orthorhombic AgAlTe$_{2}$ (silver aluminum telluride) (Pmn2$_{1}$), (100) surface plane, 8.8 Å film
functional: HSE
electron affinity: 3.63 eV